First-principles data

## tetragonal B1 Li1 O2 (I-42d), point defect B<sub>i</sub>
hybrid DFT (HSE06) results
remark: further charges may be stable
trap level E<sub>t</sub> − E<sub>v</sub> (-2/-3): 7.98 eV
trap depth E<sub>c</sub> − E<sub>t</sub> (-2/-3): 1.24 eV

## orthorhombic Ba<sub>3</sub>SrO<sub>4</sub> (barium strontium oxide) (Cmmm), point defect Sr<sub>i</sub>
r2SCAN with HSE06 band edges results
remark: further charges may be stable
trap level E<sub>t</sub> − E<sub>v</sub> (+2/+1): 3.39 eV

## 1T-HfSe<sub>2</sub> (P-3m1), point defect Va<sub>Hf</sub>
hybrid DFT (HSE06) results
trap level E<sub>t</sub> − E<sub>v</sub> (+2/0): 0.18 eV
trap depth E<sub>c</sub> − E<sub>t</sub> (+2/0): 1.00 eV
trap level E<sub>t</sub> − E<sub>v</sub> (0/-2): 0.64 eV
trap depth E<sub>c</sub> − E<sub>t</sub> (0/-2): 0.53 eV

## Sr2SmSbO6 (P21/c), W on Sb's site
r2SCAN with HSE06 band edges results
remark: further charges may be stable; 4f levels left out
trap level E<sub>t</sub> − E<sub>v</sub> (+1/0): 4.28 eV
trap depth E<sub>c</sub> − E<sub>t</sub> (+1/0): 1.35 eV
trap depth E<sub>c</sub> − E<sub>t</sub> (0/-1): 0.81 eV